Simulation summary

Formula; Functional; Interface energy [J/m²]
VGe2 in contact with GaN(000-1); DFT-r2SCAN; 1.75
Rh2Si in contact with Si(111), with segregated S; DFT-r2SCAN; 0.02